Computed values

Ti2Nb3N5 (C2/m, No. 12), (100) face, t_film = 10.2 Å; HSE06; N(E) within ~0.2 eV of EF: 0.318 states/eV per atom
GaPb5STe5 (P1), far pair; vdW-DF2 (remark: doubtful: it includes the strain energy of another functional's geometry); defect pairing energy (negative when pairing is favourable): -0.676 eV
MnAg2Au6Cu2 (C2/m, No. 12); r2SCAN; E_f: -0.08 eV atom⁻¹
La3Cu4P4O2 (I4/mmm, No. 139), (101) face, t_film = 11.8 Å; r2SCAN; N(E) within ~0.2 eV of EF: 0.298 states/eV per atom
TiMoCN (P-3m1, No. 164), neutral Va_Ti (next to 6 C), 32-atom cell, chemical potentials of the pure elements; LDA (remark: doubtful: it includes the strain energy of another functional's geometry); E_f: 5.53 eV
Zr5V2C2N5 (P1), neutral N vacancy (site 2 of 5), 28-atom cell, from the pure elements; r2SCAN (remark: doubtful: the cells may differ in a second way, such as a distortion that only some of them made, so their differences needn't come from the stated change); E_f: 2.86 eV
Co2Ni3Cu (P-3m1, No. 164); PBEsol; computed electronic band gap: 0.00 eV
In5As3S3 (Pm), Zn substituting for In (next to 4 As), 1 in 15; LDA (remark: doubtful: it includes the strain energy of another functional's geometry); ΔE_sub: 0.46 eV
YNi3 (C2/m, No. 12), Lu_Y (16-fold site), 1 in every 9 substituted; HSE06 (remark: doubtful); ΔE_sub: -0.13 eV
CsC2O2 (C2/m, No. 12), N_C, 1 in every 16 substituted; PBEsol; ΔE_sub: 1.76 eV
Hf3Co4Si4 (Immm), neutral Co vacancy, 33-atom cell; PBEsol; N(E) within ~0.4 eV of EF: 0.634 states/eV per atom
La2SnSe, (010) film, around 12 Å in thickness, indices relative to the ordered structure's axes, outermost La exchanged for Y; PBEsol; N(E) within ~0.2 eV of EF: 0.505 states/eV per atom
Ti3MoAl2 (P-3m1, No. 164), (10-10) face, t_film = 3.9 Å; PBEsol; N(E) within ~0.2 eV of EF: 1.359 states/eV per atom
double perovskite Ca2FeSbO6, neutral Fe_Ca, 40-site supercell; r2SCAN+rVV10 (remark: not the ground state); net spin magnetisation per cell: 24 μB; maximum site-projected spin moment: 4.047 μB
La6PtMg2 (P-62m); r2SCAN+SOC; N(E) within ~0.4 eV of EF: 1.080 states/eV per atom
In8N5P3 (Pm, No. 6); r2SCAN; lattice parameter a: 6.517 angstrom; unit cell dimension b: 3.761 angstrom; c lattice constant: 12.39 angstrom
NaCl-type InP, Te_In, 1 in every 27 substituted; LDA (remark: doubtful); N(E) within ~0.4 eV of EF: 0.410 states/eV per atom
Ru2Rh (P-3m1, No. 164), (10-10) face, t_film = 9.3 Å; HSE06; E_vac − EF: 4.78 eV
Ti2GaN, (11-20) film, around 9 Å in thickness, indices relative to the ordered structure's axes, outermost Ti exchanged for Hf; r2SCAN (remark: doubtful); E_vac − EF: 3.36 eV
Ti4CdCu (Cmmm); PET-MAD-S 1.6 (machine-learned potential); average volume per atom: 16.7 Å3/atom
Cu2SiS3, (010) film, around 11 Å in thickness, indices relative to the ordered structure's axes, outermost S exchanged for Te; TASK; computed electronic band gap: 0.00 eV
Sn3Si3N8 (C2, No. 5), neutral Va_N (site 3 of 4), 28-site supercell; r2SCAN0; computed HOMO-LUMO energy gap ΔEHL: 1.982 eV; net spin magnetisation per cell: 0.993 μB; maximum site-projected spin moment: 0.181 μB
Zr4Sn2CN (P-3m1, No. 164), (11-20) face, t_film = 6.6 Å; r2SCAN; nearest-neighbor distance averaged over all atoms: 2.386 angstrom; slab thickness d between the centres of the outermost atoms: 5.079 angstrom; separation of the closest pair of atoms: 2.100 angstrom
Hf4IrAs (P4/mcc, No. 124), (101) face, t_film = 4.2 Å; MS-PBEl; N(E) within ~0.2 eV of EF: 0.978 states/eV per atom
WSn3S4Se4 (R3m), P substituting for S (next to 3 Sn), 1 in 8; r2SCAN (remark: doubtful: the average over energy may be far from the value at the Fermi level itself, and can even change the other way); N(E) within ~0.4 eV of EF: 0.413 states/eV per atom
Mg4ScZn5 (P4/mmm, No. 123), (101) face, t_film = 12.8 Å; GAM (remark: doubtful); N(E) within ~0.2 eV of EF: 0.517 states/eV per atom
Pd5InSe (P4/mmm), S substituting for Se, 1 in 4; HSE06 (remark: doubtful: it includes the strain energy of another functional's geometry); ΔE_sub: 0.15 eV
LaAuAs (P3m1), neutral As-on-Au antisite, 27-atom cell; vdW-DF-C09 (remark: doubtful: a reported test of magnetic order or of stability may not show what is said of it); N(E) within ~0.4 eV of EF: 0.412 states/eV per atom
SrCaCu2As2 (P-3m1, No. 164), neutral Cu_As, 24-site supercell; PBEsol; N(E) within ~0.4 eV of EF: 0.265 states/eV per atom
Y2ZnMnO6 (C2/m, No. 12), Sb_Mn, 1 in every 4 substituted; HSE06; lattice parameter a: 9.516 angstrom; unit cell dimension b: 5.360 angstrom; c lattice constant: 5.358 angstrom; ⟨d⟩ from the doped site to its 6 NNs: 1.961 angstrom; relative change in volume per atom: 3.977 %
LaPdCuGa (R3m, No. 160), (11-20) face, t_film = 8.7 Å; AM05; N(E) within ~0.2 eV of EF: 0.757 states/eV per atom
Ru3CoRh2Al6 (Cmmm, No. 65); r2SCAN; N(E) within ~0.4 eV of EF: 0.445 states/eV per atom; Hill shear modulus: 124.6 GPa; aggregate Young's modulus Y (VRH): 312.7 GPa; energy relative to the composition-weighted average of RuCoAl2 and RuRhAl2 in their P4/mmm forms: 7.117 meV/atom; Poisson's ratio (Hill): 0.255; longitudinal wave speed cL in a polycrystal: 6.970 km s⁻¹